DFT results

- As2Te2O9 (Cc, no. 9): r²SCAN (remark: signs depend on the cell's orientation) second harmonic generation (SHG) coefficient d33 -3.20 pm/V, second harmonic generation (SHG) coefficient d31 -1.54 pm/V, second harmonic generation (SHG) coefficient d12 1.34 pm/V, second harmonic generation (SHG) coefficient d13 1.32 pm/V, second harmonic generation (SHG) coefficient d32 -1.21 pm/V, second harmonic generation (SHG) coefficient d11 0.92 pm/V